Computed values

Calculations on Ba₃SrNb₂O₉ [P3̄m1, trigonal] with PBEsol yield a calculated band gap of 3.02 eV.
Calculations on BaFe2ZrO6 [P4/mmm] with HSE03 yield a largest spin moment on one atom of 4.235 μB.